[r2SCAN] Ru (P63/mmc), H-H pair (interstitial H), 96-site supercell, 5.16 Å apart, sharing no host neighbours, each H beside 6 Ru: change in the relaxation volume on pairing = -0.1 Å³, largest displacement of a host atom = 0.04 Å, Bader charge of H = -0.20 e, shortest H-Ru distance = 1.93 Å
[r2SCAN] wurtzite GaN, substitutional palladium on the gallium site, total magnetic moment 2 μB for q = +1 and 3 μB for q = 0 (remark: such values missed their lab check): relaxation energy (charge +1, from the geometry of charge 0) = 0.34 eV, Huang Rhys factor (charge +1, from the geometry of charge 0) = 6.8, effective phonon energy (charge +1, along the +1/0 configuration coordinate) = 38 meV, relaxation energy (charge 0, from the geometry of charge +1) = 0.42 eV, Huang Rhys factor (charge 0, from the geometry of charge +1) = 8.2, effective phonon energy (charge 0, along the +1/0 configuration coordinate) = 41 meV
[r2SCAN] α-Al2O3 (R-3c, rhombohedral), ruthenium interstitial, most stable geometry for each charge state (remark: not checked against measurements): relaxation volume (charge +1, Fermi level at the valence band top) = 16.7 Å³, relaxation volume (charge +1, Fermi level at the conduction band bottom) = 24.6 Å³
[ωB97M(2)//PBE0-D3(BJ)] gas-phase reaction GaCl3(C2H4) → GaCl3 + C2H4 (remark: this method missed its lab check): bond dissociation enthalpy at 298 K = 43.7 kJ/mol
[HSE06-D3(BJ)//r2SCAN+rVV10] amorphous SiO2 with 4.1 OH per nm², reaction O-H* + SiH(NMe2)3 → O-Si(NMe2)3* + H2 (first ligand exchange), 1.45 nm² cell (remark: not checked against measurements; includes a rearrangement after desorption; one patch of a glass that a learned potential made): desorption energy of the gaseous product = -0.15 eV
[LAK on r2SCAN geometries] amorphous InGaZnO4 (cooled at 270 K/ps), In atom (bonded to 5 O; 2.92 Å from the defect) at an O vacancy (charge +2; the missing O was bonded to 2 In and 1 Ga; nearest metals In at 2.6 Å, In at 2.6 Å, Zn at 2.8 Å, In at 2.9 Å and Ga at 3.1 Å) (remark: such values missed their lab check, which had only other elements; a learned potential made the glass): quadrupole coupling C_Q of ¹¹⁵In = 453 MHz
[ωB97X-D3(BJ)] gaseous PHEt⁻, singlet, anion of: ethylhydridophosphorus: zero-point energy = 1.977 eV
[r2SCAN+rVV10] Si(001)-(2×1):Cl with a single P atom directly beneath the reaction site, reaction SiCl2(g) + Cl* → SiCl3* (insertion in a surface bond) at a surface Si atom, in-plane supercell area 2.36 nm² (remark: not checked against measurements): activation barrier (from the start of the path) = 0.15 eV, transition-state energy (relative to the separated reactants) = -0.13 eV, reverse barrier = 1.39 eV, overall barrier (largest rise from any state to a later one) = 0.15 eV
[r2SCAN] Al3Sc (Pm-3m), free-standing 0.43 nm thick (110) film, 3 atomic layers, both faces Al-terminated (remark: magnetic here, unlike the bulk, perhaps spuriously; functionals differ widely on its moments): density of states at the Fermi level = 0.452 states/(eV atom)
[r2SCAN ΔSCF on r2SCAN+rVV10 geometries] bare Mo(110) surface, surface Mo atom (bonded to 10 Mo, and to C and Al of the adsorbate; 0.1 Å above the adsorbate-free surface's top heavy atom) beside the adsorbed product of the step AlMe* → Al* + Me* (earlier: AlMe3 monomer dissociates at its bond to Me, then the fragment gives Me to the face), surface coverage 0.89 nm⁻² (remark: its lab check passed, but had no case like this; the product may have lower forms): core-level Mo 3d5/2 binding energy (from the Fermi level, calibrated to one measured line) = 227.84 eV, core-level Mo 3d5/2 binding-energy shift (relative to the substrate's own line) = -0.05 eV, initial-state part of the Mo 3d5/2 shift (relative to the substrate's own line) = 0.05 eV, final-state (screening) part of the Mo 3d5/2 shift (relative to the substrate's own line) = -0.10 eV
[optB88-vdW//rev-vdW-DF2] reaction Ti(CH3CH(CH3)O)2N* + H* → Ti(CH3CH(CH3)O)N* + CH3CH(CH3)OH* on N/Ti-terminated TiN(100) (remark: this method puts whole depositions too far uphill): reaction energy (each species adsorbed separately) = 1.80 eV
[RPBE] La2O3 (P-3m1), A-type structure, in tension along [10-10], other stresses relaxed: true tensile stress (at 15% tensile strain) = 6.17 GPa, true tensile stress (at 17.5% tensile strain) = 7.24 GPa, true tensile stress (at 20% tensile strain) = 8.16 GPa, true tensile stress (at 22.5% tensile strain) = 8.82 GPa, true tensile stress (at 25% tensile strain) = 9.00 GPa, true tensile stress (at 27.5% tensile strain) = 8.73 GPa